First-principles data

MACE-MPA-0 (machine-learned potential) gives the (100) surface of orthorhombic Cd3SSe2 [Imm2] (6.5 Å thick film) a surface energy γ of 0.31 J m⁻².
r²SCAN+rVV10+SOC predicts that the (010) surface of orthorhombic TiNbB2 [Amm2] (9.8 Å thick film) (remark: doubtful: it includes the strain energy of another functional's geometry) has a surface energy γ of 3.98 J m⁻².
PET-MAD-S 1.6 (machine-learned potential) predicts that the (001) surface of rocksalt SnSe [Fm-3m] (11.9 Å thick film) has a surface energy γ of 0.12 J m⁻².
AM05 gives the (010) surface of orthorhombic TiSi [Cmmm] (8.4 Å thick film) (remark: doubtful: it includes the strain energy of another functional's geometry) a surface energy γ of 1.46 J m⁻².
r²SCAN predicts that the (11-20) surface of LaLuO3 [P3m1] (7.5 Å film) (remark: doubtful: it includes the strain energy of another functional's geometry) has a surface energy γ of 1.11 J m⁻².
MACE-MPA-0 (machine-learned potential) predicts that the (001) surface of cubic Sr [Fm-3m] (9.0 Å thick film) has a surface energy γ of 0.28 J m⁻².
MACE-MPA-0 (machine-learned potential) predicts that the (001) surface of baddeleyite-type NbNO [P21/c] (10.3 Å thick film) has a surface energy γ of 1.15 J m⁻².
MACE-MPA-0 (machine-learned potential) predicts that the (010) surface of monoclinic MgCdZnO3 [Cm] (5.0 Å thick film) has a surface energy γ of 0.97 J m⁻².
LDA (VWN) gives the (111) surface of Co [Fm-3m] (22.0 Å film) (remark: doubtful: it includes the strain energy of another functional's geometry) a surface energy γ of 2.72 J m⁻². When Co (Fm-3m) is measured, the mean surface energy is 2.282 J/m² (high temperature, near melting point).
EAM (force field) predicts that the (010) surface of Fe2CoPt [Immm] (4.3 Å film) has a surface energy γ of 2.36 J m⁻².
r²SCAN gives the (11-20) surface of BiInAsSb [R3m] (4.1 Å film) a surface energy γ of 0.16 J m⁻².
RPBE predicts that the (001) surface of rock-salt PbSe [Fm-3m] (9.2 Å film) (remark: doubtful: it includes the strain energy of another functional's geometry) has a surface energy γ of 0.12 J m⁻².
rVV10 gives the (001) surface of C49-TiSi2 (9.0 Å thick film) (remark: doubtful: it includes the strain energy of another functional's geometry) a surface energy γ of 1.67 J m⁻².
PBE predicts that the (11-20) surface of hexagonal HfWN2 [P-6m2] (7.3 Å thick film) has a surface energy γ of 0.88 J m⁻².
PET-OMAD-S (machine-learned potential) predicts that the (100) surface of α-ThSi2-type LaSi2 (4.3 Å thick film) has a surface energy γ of 0.88 J m⁻².
EAM (force field) predicts that the (110) surface of Ag (10.0 Å thick film) has a surface energy γ of 0.76 J m⁻². Experiment gives Ag (Fm-3m) a mean surface energy of 1.14 J/m² (crystal-vapor).
PBEsol gives the (11-20) surface of trigonal GeSi4C [P3m1] (3.6 Å thick film) a surface energy γ of 0.70 J m⁻².
PET-OMat-S (machine-learned potential) predicts that the (110) surface of half-Heusler TiCoSb [F-43m] (12.5 Å thick film) has a surface energy γ of 1.72 J m⁻².
PBEsol predicts that the (010) surface of orthorhombic Ta2WMoSi8 [Cmm2] (8.0 Å thick film) has a surface energy γ of 2.40 J m⁻².
PBEsol gives the (110) surface of cubic VNiSi [F-43m] (7.7 Å thick film) a surface energy γ of 2.17 J m⁻².
PET-OMat-S (machine-learned potential) gives the (11-20) surface of HgIn [R-3m] (7.4 Å film) a surface energy γ of 0.29 J m⁻².
r²SCAN+SOC gives the (010) surface of monoclinic TaNbP2 [Pc] (14.1 Å thick film) (remark: doubtful: it includes the strain energy of another functional's geometry) a surface energy γ of 2.32 J m⁻².
LDA predicts that the (110) surface of CoNiSi2 [Pmm2] (4.4 Å film) (remark: doubtful: it includes the strain energy of another functional's geometry) has a surface energy γ of 1.72 J m⁻².
PET-OMat-S (machine-learned potential) predicts that the (100) surface of BiCuSeO [P4/nmm] (7.7 Å film) has a surface energy γ of 0.39 J m⁻².